Computed values

Formula	System	Functional	Remark	Result
hydroxylated α-cristobalite SiO2(101) (single silanols, 4.9 OH/nm²)	band of the bend of CH bonded to two C and Hf (the highest in wavenumber of 4 such; 2 modes per cell) at the reacting site after the step O-H* + Hf(MeCp)2Me(OMe) → O-Hf(MeCp)2Me* + MeOH, cell area 1.6 nm²	rev-vdW-DF2	such values missed their lab check in r2SCAN+rVV10; the product may have lower forms	intensity-weighted average harmonic wavenumber 1224 1/cm
a-HfO2 (6.7 OH/nm²)	band of the symmetric Hf-O stretch of OH bonded to two Hf (2 modes per cell) at the reacting site after the step O-H* + HfCl4 → O-HfCl3* + HCl, cell area 1.2 nm²	r²SCAN+rVV10	such values missed their lab check in r2SCAN+rVV10; one small patch, and a learned potential made the glass; the product may have lower forms; less sure, as it couples to atoms that were held	lowest harmonic frequency in the band 451 1/cm; harmonic wavenumber of the highest mode in the band 478 1/cm; harmonic vibrational wavenumber for light polarised along the surface normal 465 1/cm; harmonic wavenumber ν̃ probed by an in-plane electric field 458 1/cm